non-crystalline WO₃, reaction W-O + H2O → W-OH + H-O of one molecule with one W-O bond, at one 1.69 Å bond picked as typical, with the attacked W bonded to 5 O, and the leaving O to 1 W, with the molecule beside it, before it reacts
functional: r²SCAN+rVV10
remark: a learned potential made the glass; its cells are open ones, with large voids
atoms-in-molecules (AIM) charge on the W undergoing attack: 3.02 e
partial charge (Bader) on the leaving O: -0.81 e
atoms-in-molecules (AIM) net charge of the molecule's oxygen: -1.29 e
Bader charge of the transferred hydrogen: 0.67 e